According to r2SCAN+rVV10, RbSnSb (space group R3m) has a m$_h$ (∥ ab) of 1.2 m0 and a hole effective mass along the c axis of 0.13 m0.